First-principles data

Ca₅Ga₂As₆ in Pbam, No. 55 by r2SCAN meta-GGA -> Ga 4s electron count per atom (filled states) 1.1, occupied Ga 4s band center relative to the valence band maximum -7.37 eV, Ga 4p electron count per atom (filled states) 2.0, As 4s electron count per atom (filled states) 1.7, occupied As 4s band center relative to the valence band maximum -10.59 eV, As 4p electron count per atom (filled states) 4.3
CaLa₂ZnN in P4/mmm, No. 123 by r2SCAN+rVV10 -> N 2p electron count per atom (filled states) 4.2, nitrogen 2p band centre (filled states only, Fermi level at zero) -2.86 eV
K2TiF6 in P-3m1 by r2SCAN meta-GGA -> K 3p electron count per atom (filled states) 6.0, occupied K 3p band center relative to the valence band maximum -9.03 eV, Ti 3d electron count per atom (filled states) 1.8, occupied Ti 3d band center relative to the valence band maximum -2.41 eV, F 2p electron count per atom (filled states) 5.6, occupied F 2p band center relative to the valence band maximum -1.20 eV
RuBr₄F₆ in P2₁/c, No. 14 by r2SCAN+rVV10 -> Ru 4d electron count per atom (filled states) 5.2, occupied Ru 4d band center relative to the valence band maximum -5.10 eV, Br 4p electron count per atom (filled states) 4.7, occupied Br 4p band center relative to the valence band maximum -2.49 eV, F 2p electron count per atom (filled states) 5.5, occupied F 2p band center relative to the valence band maximum -3.93 eV
Rb₂CoO₃ in Cmce, No. 64 by r2SCAN+U -> Rb 4p electron count per atom (filled states) 6.0, occupied Rb 4p band center relative to the valence band maximum -9.59 eV, Co 3d electron count per atom (filled states) 6.8, occupied Co 3d band center relative to the valence band maximum -4.77 eV, O 2p electron count per atom (filled states) 5.1, occupied O 2p band center relative to the valence band maximum -1.88 eV
Gd₆MnSi₂S₁₄ in P3, No. 143 by r2SCAN meta-GGA -> Gd 5d electron count per atom (filled states) 1.8, Gd 4f electron count per atom (filled states) 7.1, occupied Gd 4f band center relative to the valence band maximum -5.08 eV, Mn 3d electron count per atom (filled states) 5.3, occupied Mn 3d band center relative to the valence band maximum -2.61 eV, Si 3p electron count per atom (filled states) 2.2
BaS₂F₁₀ in C2/c, No. 15 by r2SCAN+rVV10 -> Ba 5p electron count per atom (filled states) 6.0, occupied Ba 5p band center relative to the valence band maximum -9.73 eV, S 3p electron count per atom (filled states) 1.8, occupied S 3p band center relative to the valence band maximum -6.19 eV, F 2p electron count per atom (filled states) 5.4, occupied F 2p band center relative to the valence band maximum -3.57 eV
TaMoIrPt in Pmmm by r2SCAN meta-GGA -> Ta 5d electron count per atom (filled states) 3.9, tantalum 5d band centre (filled states only, Fermi level at zero) -3.06 eV, Mo 4d electron count per atom (filled states) 5.3, molybdenum 4d band centre (filled states only, Fermi level at zero) -2.70 eV, Ir 5d electron count per atom (filled states) 7.9, iridium 5d band centre (filled states only, Fermi level at zero) -3.44 eV
Rb2H2Se in C2/c by r2SCAN+rVV10 -> Rb 4p electron count per atom (filled states) 6.0, occupied Rb 4p band center relative to the valence band maximum -10.78 eV, H 1s electron count per atom (filled states) 1.0, occupied H 1s band center relative to the valence band maximum -7.28 eV, Se 4p electron count per atom (filled states) 5.4, occupied Se 4p band center relative to the valence band maximum -0.28 eV
FeIr3Al2 in P4/mmm by r2SCAN meta-GGA -> Fe 3d electron count per atom (filled states) 6.4, iron 3d band centre (filled states only, Fermi level at zero) -4.18 eV, Ir 5d electron count per atom (filled states) 8.2, iridium 5d band centre (filled states only, Fermi level at zero) -3.82 eV, Al 3p electron count per atom (filled states) 2.2, aluminum 3p band centre (filled states only, Fermi level at zero) -5.37 eV
KPtAgH6 in P312 by r2SCAN meta-GGA -> K 3p electron count per atom (filled states) 6.0, occupied K 3p band center relative to the valence band maximum -13.45 eV, Pt 5d electron count per atom (filled states) 8.8, occupied Pt 5d band center relative to the valence band maximum -3.52 eV, Ag 4d electron count per atom (filled states) 9.9, occupied Ag 4d band center relative to the valence band maximum -2.97 eV
Ba₄Mg₃Ga₂ in C2/m, No. 12 by r2SCAN meta-GGA -> Ba 5p electron count per atom (filled states) 6.0, barium 5p band centre (filled states only, Fermi level at zero) -14.23 eV, Ga 4s electron count per atom (filled states) 1.7, gallium 4s band centre (filled states only, Fermi level at zero) -5.71 eV, Ga 4p electron count per atom (filled states) 3.4, gallium 4p band centre (filled states only, Fermi level at zero) -1.34 eV
CoCm₂(SO₄)₂(TeO₃)₂ in P-1, No. 2 by r2SCAN+U -> Te 5s electron count per atom (filled states) 1.3, occupied Te 5s band center relative to the valence band maximum -8.40 eV, Te 5p electron count per atom (filled states) 1.9, occupied Te 5p band center relative to the valence band maximum -4.44 eV, S 3p electron count per atom (filled states) 1.2, occupied S 3p band center relative to the valence band maximum -7.11 eV
La₃Cu₂Si₃ in Cmcm, No. 63 by r2SCAN meta-GGA -> La 5d electron count per atom (filled states) 2.2, lanthanum 5d band centre (filled states only, Fermi level at zero) -2.25 eV, La 4f electron count per atom (filled states) 0.2, lanthanum 4f band centre (filled states only, Fermi level at zero) -1.78 eV, Cu 3d electron count per atom (filled states) 9.7, copper 3d band centre (filled states only, Fermi level at zero) -3.51 eV
VP5O15 in P21/m by r2SCAN+rVV10 -> V 3d electron count per atom (filled states) 2.9, vanadium 3d band centre (filled states only, Fermi level at zero) -4.04 eV, P 3p electron count per atom (filled states) 1.0, phosphorus 3p band centre (filled states only, Fermi level at zero) -6.48 eV, O 2p electron count per atom (filled states) 4.8, oxygen 2p band centre (filled states only, Fermi level at zero) -4.09 eV
NdPt2Ge2 in P4/nmm by r2SCAN meta-GGA -> Ge 4p electron count per atom (filled states) 2.8, germanium 4p band centre (filled states only, Fermi level at zero) -3.99 eV